{"formula": "TaTc3C", "sg": "Pm-3m, no. 221", "xc": "r2SCAN", "magnetic moment [μB/atom]": 0.00}